DFT results

L12 AgPt3; GGA-PBEsol; density: 18.84 g/cc; ⟨dNN⟩: 2.785 Å; unit-cell parameter a: 3.939 Å; average distance from Pt to its 12 nearest neighbors: 2.785 Å; average distance from Ag to its 12 nearest neighbors: 2.785 Å; vs measured: a = 3.9 Å (AuCu3 I type (L1_2))